MoNi3As3 (C2/m)
functional: r²SCAN+rVV10
density: 8.48 g/cm³
energy above competing phases: 59 meV/atom
cohesive energy: 4.54 eV/atom
states at Fermi level: 0.50 per eV per atom